Computed values

low cristobalite (SiO2) / DFT (PBEsol) / E − E(C2221): -0.48 meV/atom
rutile SnO2 (P42/mnm) / DFT (PBEsol) / E − E(C2221): -452.5 meV/atom
Y3TaO7 (Cmme, No. 67) / DFT (r2SCAN) (remark: doubtful: it includes the strain energy of another functional's geometry) / E − E(C2221): 272.6 meV/atom